DFT results

At the PET-MAD-S 1.6 (machine-learned potential) level, BiInTi6 in Pm-3 (remark: without LO-TO splitting) shows a highest-frequency Γ mode without LO–TO splitting of 284 cm-1.
According to DFT (PBEsol), NpCo2Ge2 in I4/mmm (remark: without LO-TO splitting) has a highest-frequency Γ mode without LO–TO splitting of 307 cm-1.